r²SCAN run on SrLuCuS3 (Cmcm, No. 63) finished: interband spacing to the next-higher band at the electron band edge = 0.81 eV, closest approach in energy of the top valence band to the next lower band around the VBM = 0.00 eV, smallest principal effective mass of holes = 0.54 mₑ, hole effective mass in the heaviest direction = 2.40 mₑ, magnitude of the exchange splitting of the valence band edge = 0.00 eV, energy separation to the next band at the valence band maximum = 0.06 eV
r2SCAN+rVV10 run on IrNb9S20 (P-1, No. 2) finished: shear modulus G = 29 GPa, Young's modulus E = 72 GPa
r2SCAN+rVV10 run on ZrTa2C (Cmmm) finished: magnetic moment per atom = 0.00 Bohr magnetons per atom
r²SCAN run on BaSc2S4 (Pnma, No. 62), (100) surface plane finished: surface formation energy = 0.63 J m⁻²
r2SCAN+rVV10 run on Cu4SnP10 (R3m), (10-11) surface (remark: may be polar) finished: surface formation energy = 0.95 J m⁻²
r²SCAN run on RhPd2 (P-3m1) finished: magnetic moment per atom = 0.68 Bohr magnetons per atom
r2SCAN+U, at the ground state's structure run on K3GdBr3Cl3 (R3, No. 146) finished: estimated depth of the Ce³⁺ 5d level below the conduction band edge = 1.03 eV
r²SCAN run on Sc4Al2O9 (P2_1/c, No. 14) finished: magnetic moment per atom = 0.00 Bohr magnetons per atom
r²SCAN run on Y2Ni3Zn (R-3m, No. 166) finished: cell volume per atom = 15.9 Å^3/atom
r2SCAN+rVV10 run on SnGeTe3 (P-31m, No. 162) finished: ΔH_f = -0.16 eV atom⁻¹
r²SCAN run on chromium aluminium carbide MAX phase, (10-12) surface plane finished: surface formation energy = 2.07 J m⁻²
r2SCAN+rVV10, against HSE06's band edges run on realgar (As4S4) (P21/c), interstitial H finished: deepest defect energy level (above the VBM or below the CBM, whichever is closer) = 1.26 eV, donor energy level below the bottom of the conduction band = 1.28 eV, energy of the defect's acceptor level (E_VBM = 0) = 1.62 eV, formation energy of interstitial H⁺ with the Fermi level at the valence band maximum = 0.07 eV
r2SCAN+D4 run on AgBi5Nb4O18 (Cm, No. 8) finished: ΔH_f = -2.14 eV atom⁻¹
r²SCAN run on TaW (Cmmm, No. 65), (110) surface plane finished: surface formation energy = 3.35 J m⁻²
r2SCANh run on Cu8Ga7RhO16 (C2/m, No. 12) finished: computed band gap = 2.23 eV
vdW-DF-cx run on Pd3S4 (R-3m, No. 166) finished: ΔH_f = -0.24 eV atom⁻¹